compound & space group & method & result \\
\hline
Rb$_2$SeCl$_4$ & P4/mmm, No. 123 & r2SCAN+rVV10 & mean effective mass m* of the heavier charge carrier 2.73 m_e; ratio of the larger to the smaller of the average electron and hole effective masses 3.36 \\
NaNbS$_2$ & P6$_3$/mmc, No. 194 & r2SCAN+rVV10 & mean effective mass m* of the heavier charge carrier 0.65 m_e \\
NaBaSb & P-62m, No. 189 & r2SCAN+rVV10 & mean effective mass m* of the heavier charge carrier 0.37 m_e \\
InGa$_2$Se$_3$ & Cm, No. 8 & r2SCAN+rVV10 & mean effective mass m* of the heavier charge carrier 0.36 m_e \\